Calculated properties

With MACE-MPA-0 (machine-learned potential), we obtain for Nb2CSb [P63/mmc] (on the lattice of Nb2CAs) a lowest zone-center optical phonon frequency (negative if imaginary) of 107.0 1/cm.
With CHGNet 0.3.0 (machine-learned potential), we obtain for TaWO5 [Amm2] a lowest zone-center optical phonon frequency (negative if imaginary) of 39.01 1/cm.
With DFT-PBEsol, we obtain for LuNaS2 [R-3m] a lowest zone-center optical phonon frequency (negative if imaginary) of 121.6 1/cm, an average ε∞ of 5.509, an orientationally averaged refractive index in the long-wavelength limit of 2.347 and a ne − no of -0.344.
Calculations on Sn2GePb2 [R3m] with MACE-MPA-0 (machine-learned potential) yield a lowest zone-center optical phonon frequency (negative if imaginary) of 13.15 1/cm.
With DFT-PBE, we obtain for nitratine (NaNO3) [R-3c] (under 1.5 GPa) a lowest zone-center optical phonon frequency (negative if imaginary) of 68.16 1/cm, an average ε∞ of 2.267, an orientationally averaged refractive index in the long-wavelength limit of 1.506 and a ne − no of -0.232. Experiment gives NaNO3 (R-3c) at ambient pressure a size of the birefringence of 0.25 (at 589 nm). Experiment gives NaNO3 (nitratine, R-3c) at ambient pressure a refractive index of 1.5 (at 589 nm, mean refractive index).
Calculations on ZnGa3 [Pm-3m] with SevenNet-l3i5 (machine-learned potential) yield a lowest zone-center optical phonon frequency (negative if imaginary) of 44.04 1/cm.
With revPBE, we obtain for Zr2InRbO6 [I-42m] (under 4 GPa) a lowest zone-center optical phonon frequency (negative if imaginary) of -139.3 1/cm.
Calculations on Ca2CeWS6 [P4/mmm] with SevenNet-0 (machine-learned potential) yield a lowest zone-center optical phonon frequency (negative if imaginary) of -133.6 1/cm.